## Mo3Se4Te2 (P3m1), at 4 GPa
r2SCANh results
calculated band gap: 0.9 eV

## Sr4CaS5 (I4/mmm)
MS2 results
calculated band gap: 2.9 eV

## In6N3P2As (Pmm2)
MS-PBEl results
calculated band gap: 0.0 eV

## Sn2HfS6, atomically thin sheet, same cell size and shape as Sn2PtS6
HSEsol results
calculated band gap: 1.9 eV

## DyTi2InGa3 (Fmm2)
PBEsol+DMFT results
remark: 4f levels left out
calculated band gap: 0.0 eV

## YPdAu4 (Cmcm)
hybrid DFT (HSE06) results
calculated band gap: 0.0 eV

## MgCdAgInS4 (Cm)
TPSS results
calculated band gap: 0.6 eV

## LaMn2GeSi (I4mm), under biaxial strain of +1.5% in the (001) plane
PBEsol+SOC results
calculated band gap: 0.0 eV

## Sr2CdZnO2S2 (P3m1)
hybrid DFT (HSE06) results
calculated band gap: 3.2 eV

## Pb6HgSTe6 (R3m)
WC results
calculated band gap: 0.4 eV

## YHfNO2 (I2_12_12_1)
DFT (PBEsol) results
calculated band gap: 2.4 eV

## Mg3Ni2PdGa3 (P-6), [11-20] axis strained by +2%, remaining dimensions unchanged
optPBE-vdW results
remark: doubtful: it relaxed to a cell whose proportions differ from the given one's by over 8%
calculated band gap: 0.0 eV